Computed values

Calculations on K3HCl2 (space group P-3m1) (+1.5% uniaxial strain along [11-20], other dimensions held) with LDA yield an energy difference ΔE with respect to the unstrained lattice of 0.569 meV atom⁻¹ and a uniaxial stress σ (positive in tension) of 0.468 GPa.